1. low-density non-crystalline InGaZnO₄ (mass density 5.24 g/cm³), melt-quench model no. 7, without defects: LAK ΔSCF on r2SCAN geometries (remark: such values missed their lab check; a learned potential made the glass) avg. O 1s − In 3d BE separation shift (sample minus In₂O₃ crystal) 0.32 eV, change in the average O 1s − Ga 2p binding energy difference relative to crystalline β-Ga₂O₃ -0.10 eV, avg. O 1s − Zn 2p BE separation shift (sample minus ZnO crystal) -0.07 eV
2. amorphous In-Ga-Zn oxide (In:Ga:Zn = 2:1:1), defect-free, quenched sample 4: r2SCAN ΔSCF (remark: such values missed their lab check; a learned potential made the glass) avg. O 1s − In 3d BE separation shift (sample minus In₂O₃ crystal) 0.02 eV, change in the average O 1s − Ga 2p binding energy difference relative to crystalline β-Ga₂O₃ -0.44 eV, avg. O 1s − Zn 2p BE separation shift (sample minus ZnO crystal) -0.45 eV